Computed values

Crystal	Space group	System	lab value	Functional	Remark	Result
RbAg2PS4	I-42m, tetragonal	-	-	PBEsol	-	elastic Debye temperature θD 216.6 K
CuPN2	I-42d, tetragonal	-2.4% strain applied along the [001] axis	-	r2SCAN	-	effective mass of electrons 0.40 m_e
P8O9	R-3m, rhombohedral	-	-	r2SCAN+D3(BJ)	-	volume per atom 12.6 Å^3/atom
FeTiAs (iron titanium arsenide)	P-62m, hexagonal	-	-	TM	-	average DOS within approximately ±0.2 eV of the Fermi level 0.719 states/eV per atom; spin polarisation of the electronic states near the Fermi level -17.23 %; largest on-site spin moment 2.310 μ_B
scheelite-type yttrium vanadate	-	-3% strain applied along the [001] axis	unstrained YVO4 (I41/amd): band gap 3.7 eV (host lattice of activated phosphor)	HSE06	-	calculated bandgap 4.47 eV
intermetallic Y2NiPdSn	Imm2, orthorhombic	-	-	PBEsol	-	formation energy from the elements -0.78 eV per atom
CsOsBr6 (cesium osmium bromide)	R-3m, rhombohedral	under an applied pressure of 4 GPa	-	vdW-DF2	-	largest on-site spin moment 1.855 μ_B
HfZr3Ni2Ge2Si2	Cm, monoclinic	under an applied pressure of 5 GPa	-	PET-OMat-S (machine-learned potential)	-	volume per atom 15.9 Å^3/atom
Ba2SO	C2/m, monoclinic	P2/m site ordering, fraction of unlike pairs = 25%	-	HSE06	-	ρ 5.201 g/cm^3; average nearest-neighbor distance 2.895 Å
intermetallic Ru7Co	Fm-3m, cubic	-	-	HSE03	-	calculated bandgap 0.00 eV
Na3ScCl6	R3	-	-	r2SCAN0	-	calculated bandgap 6.90 eV
Si2H7NS	Cc, monoclinic	-	-	evGW0@r2SCAN	-	calculated bandgap 5.18 eV
L12 Ni3Fe	Pm-3m, cubic	+3% biaxial strain parallel to (111)	unstrained Ni3Fe (L1_2, Pm-3m): a = 3.555 Å	r2SCAN	-	lattice parameter along the a axis 3.566 Å; ρ 8.504 g/cm^3; average nearest-neighbor distance 2.483 Å; minimum distance from Ni to its nearest neighbors 2.483 Å; longest Ni–neighbour distance in the first coordination sphere 2.559 Å; lattice strain Δd/d0 of the (111) planes -1.617 %
CoSbSe4	C2/m, monoclinic	-	-	HSE06	-	calculated bandgap 0.00 eV
NiPbH6 (nickel lead hydride)	R-3m, rhombohedral	-	-	r2SCAN	-	formation energy from the elements 0.20 eV per atom
Al4Ni3Ag	P-4m2	-	-	r2SCAN	-	ρ 6.157 g/cm^3; average nearest-neighbor distance 2.514 Å; lattice parameter along the a axis 3.692 Å; c-axis length 7.752 Å; avg. NN distance at the Al site (12 neighbors) 2.659 Å
zinc monoselenide	P63mc, hexagonal	cell parameters taken from ZnS	unstrained ZnSe (cubic, F-43m): band gap 2.8 eV	LC-ωPBE	-	calculated bandgap 7.69 eV
L12 Pt3Al	-	+0.8% biaxial strain parallel to (110)	-	MEAM (force field)	-	energy relative to the unstrained structure 2.032 meV per atom; average in-plane normal stress (+ tensile, − compressive) 2.799 GPa
Sn2ZrGe3Se12	P1	-	-	r2SCAN	-	effective mass of electrons 1.66 m_e
V6MoFe	P4/mmm	-	-	r2SCAN	-	volume per atom 13.0 Å^3/atom
Sn3S3Se2Te	P3m1	-	-	MS1	doubtful: it includes the strain energy of another functional's geometry	formation energy from the elements -0.28 eV per atom
intermetallic Ta3Co5	Cmmm, orthorhombic	under an applied pressure of 4 GPa	-	HSE06	-	average DOS within approximately ±0.2 eV of the Fermi level 0.338 states/eV per atom
Ca4FeNi2C5 (calcium iron nickel carbide)	C2/m, monoclinic	-1.5% biaxial strain parallel to (001)	-	HSE06	not the ground state	calculated bandgap 0.00 eV
intermetallic LuIn4	P21/m, monoclinic	-	-	TM	-	average DOS within approximately ±0.2 eV of the Fermi level 0.458 states/eV per atom
LiCa2AgCl6 (lithium calcium silver chloride)	R3, rhombohedral	+2% equibiaxial strain in (0001), other strain components zero	-	PBEsol	-	energy relative to the unstrained structure 2.977 meV per atom; average in-plane normal stress (+ tensile, − compressive) 1.424 GPa
Ca4MgTe5 (calcium magnesium telluride)	R-3m, rhombohedral	-	-	r2SCAN	-	volume per atom 31.3 Å^3/atom
yttrium hypocarbide electride	R-3m, rhombohedral	-	-	LDA	-	average DOS within approximately ±0.2 eV of the Fermi level 0.964 states/eV per atom; Fermi velocity averaged over the Fermi surface 2.185 10⁵ m/s
Y4Au3Sb (yttrium gold antimonide)	I4/mmm, tetragonal	-	-	BEEF-vdW	-	formation energy from the elements -0.83 eV per atom
intermetallic MgCdCu3Ga	P63mc, hexagonal	-	-	PBEsol+D3	-	calculated bandgap 0.00 eV
YbBiO4 (ytterbium bismuth oxide)	I41/amd, tetragonal	cell parameters taken from YbVO4	-	DD-r2SCANH	4f levels left out	calculated minimum direct band gap 3.099 eV
Pt3SSe2Te3	P3m1, trigonal	-	-	BEEF-vdW	-	volume per atom 24.5 Å^3/atom
Zn2HfZrN4 (zinc hafnium zirconium nitride)	P2/m, monoclinic	-	-	PBEsol	without LO-TO splitting	top zone-centre optical mode 638 cm-1